Calculated properties

With r2SCAN+rVV10, we obtain for rhombohedral Ac₂RhCl (space group #166) an unscreened Drude plasma frequency ħω_p of 2.06 eV, a lowest bare plasma energy over all polarisations of 0.61 eV, a lowest plasmon energy of 11.78 eV, a percentage of solar radiation absorbed by an opaque slab of 56 %, a daylight transmission at 10 nm thickness of 50 % and a hyperbolic spectral bandwidth Δ(ħω) of 0.00 eV.
With r2SCAN+rVV10, we obtain for La4IrTeSe2 (space group P2/m) an unscreened Drude plasma frequency ħω_p of 2.34 eV, a lowest bare plasma energy over all polarisations of 1.73 eV, a lowest plasmon energy of 11.28 eV, a percentage of solar radiation absorbed by an opaque slab of 66 %, a daylight transmission at 10 nm thickness of 59 % and a hyperbolic spectral bandwidth Δ(ħω) of 0.00 eV.
With DFT-r2SCAN, we obtain for tetragonal Ca₂Rh₃IrP₄ (space group #115) an unscreened Drude plasma frequency ħω_p of 3.97 eV, a lowest bare plasma energy over all polarisations of 1.82 eV, a lowest plasmon energy of 19.41 eV, a localised surface plasmon Q factor (−ε1/ε2) for 633 nm light of 0.20, a percentage of solar radiation absorbed by an opaque slab of 44 % and a daylight transmission at 10 nm thickness of 35 %.
Calculations on tetragonal CaLaPd₅As₂ (space group #123) with DFT-r2SCAN yield an unscreened Drude plasma frequency ħω_p of 3.50 eV, a lowest bare plasma energy over all polarisations of 2.83 eV, a lowest plasmon energy of 11.51 eV, a localised surface plasmon Q factor (−ε1/ε2) for 633 nm light of 0.14, a percentage of solar radiation absorbed by an opaque slab of 43 % and a daylight transmission at 10 nm thickness of 29 %.